RPA@PBEsol gives S2 Se2 V3 (space group Cm) (remark: doubtful: it includes the strain energy of another functional's geometry) a formation energy referenced to the C2/m phases of V<sub>3</sub>Se<sub>4</sub> and V<sub>3</sub>S<sub>4</sub> of 10.65 meV atom⁻¹.